Calculated properties

transition-state theory on r2SCAN+rVV10 gives the reaction [C2H5O]* + Hf(NEtMe)4 → NEtMe* + [C2H5O]Hf(NEtMe)3 (Hf(NEtMe)4 = tetrakis(ethylmethylamido)hafnium) at a full inhibitor layer of ethanol (bound by EtOH → C2H5O* + ½ H2; 6.7 per nm²) on bare tungsten(110) (lateral cell area 1.48 nm², under 10 Pa of gas) (remark: not checked against measurements; a structure isn't fully relaxed; an inhibitor lifts off the surface, over an unknown barrier; from a constrained structure, not a true saddle; the final products' energy is unknown; with estimated vibrations) a log10 of the net turnover frequency in s⁻¹ at 150 °C, neglecting competing reactions of -54.5, a log10 of the net turnover frequency in s⁻¹ at 250 °C, neglecting competing reactions of -45.5 and a log10 of the net turnover frequency in s⁻¹ at 350 °C, neglecting competing reactions of -39.3.